Computed values

1. HfSiO₄ [I4₁/amd], C-on-Hf substitution: HSE06 distance from the C atom to its nearest neighbour, O (charge 0) 1.27 Å, displacement of the C atom from the lattice site (charge 0) 1.45 Å, distance from the C atom to its nearest neighbour, O (charge -1) 1.37 Å, displacement of the C atom from the lattice site (charge -1) 1.15 Å, distance from the C atom to its nearest neighbour, O (charge -2) 1.39 Å, displacement of the C atom from the lattice site (charge -2) 0.89 Å